Within r2SCAN, the (001) face of Sr2LaF8 (strontium lanthanum fluoride) (#71) (18.2 Å thick layer) is found to have a density of states within about 0.2 eV of the Fermi level of 0.662 states/eV per atom. Bi substituting for Sn in AuSnAs (P3m1) (1 in 9) was studied in HSE06, where its density of states within about 0.4 eV of the Fermi level equals 0.418 states/eV per atom. SrIrZnO5 (C2/c) was studied in r2SCAN, where its lattice constant a equals 6.666 Å, its lattice constant b equals 9.374 Å and its lattice constant c equals 7.291 Å. A neutral Ta vacancy in MgTa2N4 (Cmcm) (42-atom cell) was studied in PBEsol0, where its largest spin moment on one atom equals 0.449 μB. Within r2SCAN+SOC, the (11-20) face of ScHfN (scandium hafnium nitride) (#156) (4.8 Å thick layer) is found to have a work function of 3.11 eV. A 2D sheet of W4MoS6Te4 (#8) (1-layer slab) was studied in LDA, where its calculated smallest direct gap equals 1.406 eV. Within r2SCAN, the neutral Tl vacancy in LiScTl2F6 (lithium scandium thallium fluoride) (#225) (calculated in a cell of 40 atoms) (remark: doubtful) is found to have a net spin moment of the cell of 0.408 μB and a largest spin moment on one atom of 0.071 μB. Within PET-OMAD-S (machine-learned potential), the (100) face of Y2ScAu intermetallic (#44) (3.6 Å thick layer) is found to have a surface energy of 1.17 J/m². Within PBEsol, Na2Li2ZrS4 (C2/m) (remark: doubtful) is found to have a mean electron effective mass of 0.63 electron masses. a Cd5SSe4(100) slab (#82) (14.3 Å thick layer) was studied in HSE06, where its surface energy equals 0.62 J/m². Within rMS-RPBEl, a neutral Se-on-Sn antisite (site 2 of 2) in TaSn2S3Se3 (#156) (36 atoms per supercell, pure elements as reference) (remark: doubtful: it includes the strain energy of another functional's geometry) is found to have a formation energy of 1.93 eV. Within r2SCAN, a Cu substitutional on Au in PdAu intermetallic (#166) (1 out of 16) is found to have a density of states within about 0.4 eV of the Fermi level of 0.680 states/eV per atom. A neutral S-on-W antisite (3-fold site) in W2V2S5Te3 (Pm) (24-atom cell, from the pure elements) was studied in PET-OMAD-S (machine-learned potential) (remark: doubtful: it includes the strain energy of another functional's geometry), where its formation energy equals 3.16 eV. Within PBEsol, SrMgAgSn2 intermetallic (#119) (remark: without LO-TO splitting) is found to have a highest zone-center phonon frequency of 238 cm⁻¹. Within r2SCAN, Co4GaAl3 intermetallic (#47) is found to have a lattice constant a of 2.832 Å, a lattice constant b of 3.998 Å and a lattice constant c of 7.992 Å. PuSb2 (plutonium antimonide) (#64) was studied in PBEsol, where its lattice constant a equals 6.113 Å, its lattice constant b equals 6.087 Å, its lattice constant c equals 16.77 Å, its density equals 10.38 g/cm³, its mean distance to the nearest neighbour equals 3.024 Å and its shortest distance between two atoms equals 2.932 Å. Sc5B (scandium boride) (#12) was studied in PBEsol, where its volume equals 21.0 Å³ per atom. Within r2SCAN, LiPb5Cd2Te8 (lithium lead cadmium telluride) (#1) (dopants close together) (remark: doubtful) is found to have an interaction energy of the pair (negative for attraction) of 0.188 eV. Within HSE06, a Gd substitutional on Ba (site 1 of 3) in hexagonal perovskite Ba5Ta4O15 (1 out of 5) is found to have a calculated gap between filled and empty levels of 0.000 eV. The (110) face of BaSrAgBi intermetallic (#216) (11.5 Å thick layer) was studied in r2SCAN, where its ionization potential equals 2.92 eV. Fe4Co8InGa3 intermetallic (#221) was studied in PBEsol, where its net magnetic moment equals 1.26 μB per atom. The neutral Ga vacancy in GaAl4N5 (gallium aluminum nitride) (#8) (calculated in a cell of 50 atoms) was studied in HSE06, where its calculated widest gap near the Fermi level equals 2.073 eV, its calculated gap between filled and empty levels equals 1.394 eV, its net spin moment of the cell equals 3 μB and its largest spin moment on one atom equals 0.557 μB. Within r2SCAN+rVV10, PdNi2Sn4 intermetallic (#12) is found to have a density of states within about 0.2 eV of the Fermi level of 0.355 states/eV per atom. Within vdW-DF3-opt2, a Ga4BAs3Sb2(11-20) slab (#160) (8.0 Å thick layer) is found to have an electron affinity of 4.38 eV. Within HSE06, Mg7PTe8 (#42) (dopants close together) is found to have a calculated widest gap near the Fermi level of 1.243 eV, a calculated gap between filled and empty levels of 1.243 eV and an interaction energy of the pair (negative for attraction) of -0.954 eV. Within r2SCAN+rVV10, an YCuSTe(100) slab (#14) (12.4 Å thick layer) is found to have a surface energy of 0.96 J/m². Within r2SCAN+D3(BJ), LaRhSb2 (lanthanum rhodium antimonide) (#129) is found to have a density of states within about 0.2 eV of the Fermi level of 0.697 states/eV per atom. Within SevenNet-l3i5 (machine-learned potential), SnNi2Se2S (C2/m) is found to have a shear modulus (Hill average) of 15.34 GPa, a Young's modulus (Hill average) of 41.31 GPa, a highest zone-centre vibration of the computed cell of 292.6 cm⁻¹, an energy of mixing from SnNi2Se3 and SnNi2S3 in the P-3m1 structure of 2.864 meV/atom, a Poisson's ratio (Hill average) of 0.347 and a longitudinal speed of sound in a polycrystal of 3.293 km/s. Sn substituting for Bi in SrCuBi (P-6m2) (1 in 8) was studied in optB88-vdW (remark: doubtful), where its density of states within about 0.4 eV of the Fermi level equals 0.281 states/eV per atom. Within r2SCAN+SOC, the (110) surface of Pd5Sn (Cmme) (4.5 Å film) is found to have a density of states within about 0.2 eV of the Fermi level of 0.905 states/eV per atom. Within r2SCAN+SOC, the (110) face of BaCaZn intermetallic (#123) (8.2 Å thick layer) (remark: doubtful) is found to have a density of states within about 0.2 eV of the Fermi level of 1.012 states/eV per atom. Within PBEsol, ZrPdSn (Pnma) is found to have a formation energy of -0.74 eV per atom.